Calculated properties

formula  theory  remark  result
diffusion of P through the fcc Rh lattice  r2SCAN  this method missed its lab check  overall diffusion activation energy (migration plus any defect formation) 2.07 eV
N diffusion along the (21-31) twin boundary in hcp Ru  RPBE  the same calculation in r2SCAN missed its lab check  total activation energy for diffusion along [1̄21̄3̄] 0.55 eV; activation energy including any defect formation (in the plane, perpendicular to [-12-1-3]) 1.20 eV; minimum activation energy over directions, referenced to bulk diffusion -0.33 eV; activation energy in the easiest direction minus the bulk value, plus the segregation energy -1.91 eV